Computed values

reaction MoCpN* → MoN* + (Cp)* on Mo(110)
functional: rev-vdW-DF2
d(Mo–C) at the transition state for the bond being cleaved: 3.71 Å
imaginary frequency of the transition state (magnitude, rigid slab): 76 1/cm
q_Bader(ads) at the TS: -1.85 e
zero-point vibrational energy correction to the forward reaction barrier: 0.00 eV